Simulation summary

## H transfer from EtCp* to the Ru(10-15) surface to form cyclo[C(CH2CH3)CCHCHCH]* and H*
harmonic transition-state theory on rev-vdW-DF2 results
remark: this method missed its lab check on barriers
log₁₀ of the forward rate constant kf (s⁻¹) at 200 °C: 9.3
log₁₀ of the forward rate constant kf (s⁻¹) at 300 °C: 10.0
log₁₀ of the forward rate constant kf (s⁻¹) at 400 °C: 10.4
base-10 logarithm of the per-site reverse rate constant in s⁻¹ at 300 °C and unit coverages: 6.5

## reaction cyclo[C(CH3)CHC(CH3)OSiO]* → SiOC(CH3)(CHC(CH3)(O))* on Rh(111)
harmonic transition-state theory on optB88-vdW//rev-vdW-DF2 results
remark: the same calculation in rev-vdW-DF2 missed its lab check on barriers
log₁₀ of the forward rate constant kf (s⁻¹) at 200 °C: 6.2
log₁₀ of the forward rate constant kf (s⁻¹) at 300 °C: 7.0
log₁₀ of the forward rate constant kf (s⁻¹) at 400 °C: 7.5
common logarithm of the rate constant of the back reaction in s⁻¹ at 300 °C: 10.3